Computed values

TiIrSi in Pnma, No. 62, +1.2% uniaxial strain along [010]
functional: GGA-PBEsol
density of electronic states g(E) within roughly 0.4 eV on either side of the Fermi level: 0.643 states/eV per atom
total energy per atom referenced to zero strain: 1.458 meV atom⁻¹
uniaxial tensile stress (negative in compression): 2.831 GPa

Mn3GaN (manganese gallium nitride) in Pm-3m, No. 221, spins ferromagnetic
functional: LDA
density of electronic states g(E) within roughly 0.4 eV on either side of the Fermi level: 0.863 states/eV per atom
spin polarization near EF: -14.13 %
highest spin magnetic moment among all atomic sites: 0.878 μB
measured: Mn3GaN (cubic, Pm-3m): ordered moment = 2.34 μB (for Mn, 4.2 K)

Cu2SbBr in P3m1, No. 156
functional: PBE+D4
density of electronic states g(E) within roughly 0.4 eV on either side of the Fermi level: 0.413 states/eV per atom

Mo3Nb3CN5 in P4mm, No. 99
functional: AM05
density of electronic states g(E) within roughly 0.4 eV on either side of the Fermi level: 0.427 states/eV per atom

TiNb2N3 in P4/mmm, No. 123, on the lattice of HfNb2N3
functional: r²SCAN
density of electronic states g(E) within roughly 0.4 eV on either side of the Fermi level: 0.505 states/eV per atom

Ba3Mg2Hf3Sb10 in Amm2, No. 38
functional: r2SCAN+rVV10
density of electronic states g(E) within roughly 0.4 eV on either side of the Fermi level: 0.511 states/eV per atom

Ta7Co6 μ phase
functional: r²SCAN
density of electronic states g(E) within roughly 0.4 eV on either side of the Fermi level: 0.960 states/eV per atom

Mo3NbS4Se4 in P3m1, No. 156
functional: PBE+D3(BJ)
density of electronic states g(E) within roughly 0.4 eV on either side of the Fermi level: 0.200 states/eV per atom